| crystal | symmetry | method | result |
|---|---|---|---|
| Mg2NH | No. 227 | DFT-HSE06 | median photon energy hν for optical transitions 6.869 eV |
| SnSi3S4Te4 | P1 | rev-vdW-DF2 | median photon energy hν for optical transitions 4.154 eV; ΔH_mix relative to SiSTe (P21/c) and SnSTe (P21/c) 1.520 meV atom⁻¹; m_h* (harmonic average over directions) 1.282 m₀ |